Calculations on a surface Hf atom (bonded to 7 O; 3.3 Å below the surface's top heavy atom; one of 2 alike) of amorphous HfO2 with 6.7 OH groups/nm² with PBEsol ΔSCF on r²SCAN+rVV10 geometries (remark: its lab check passed, but had no case like this; one small patch, and a learned potential made the glass; its calibration, in a metal, may not carry over; less sure for a transition metal in a compound) yield a Hf 4f7/2 XPS binding energy on the vacuum scale with single-line experimental calibration of 20.38 eV.
Calculations on the reaction Zn(C2H5)(acac)* → Zn(acac)* + C2H5* on Mo(110) (acac: acetylacetonate) with optB88-vdW//rev-vdW-DF2 (remark: the same calculation in rev-vdW-DF2 missed its lab check; a reactant or product has no intact minimum) yield an activation barrier relative to the adsorbed reactant of 0.46 eV and an E_TS relative to the gas-phase reactant of -2.97 eV.
With HSE06, we obtain for NH2 on Se's site in free-standing monolayer 2H-MoSe2 (remark: a lower bound, as the guest's own compounds aren't counted; not checked against measurements) a formation energy in the neutral charge state in the Mo-rich limit, with N and H referenced to gas-phase N2 and H2, respectively of 0.18 eV and a formation energy in the neutral charge state in the Se-rich limit, with N and H referenced to gas-phase N2 and H2, respectively of 1.34 eV.
With PBEsol, we obtain for a rutile cell of 8 TiO2 formula units in which hafnium replaces 1 of the titanium atoms ((110) film at +2% biaxial strain, space group Cm, the ideal rutile cell's axes a ≤ b) (remark: the same calculation in PBEsol on the r2SCAN+rVV10 structure missed its lab check; for one orientation of the dopants) an ion-clamped dielectric constant in the a direction of 6.38, a high-frequency dielectric constant along b of 6.38 and a c-axis electronic dielectric constant of 7.68.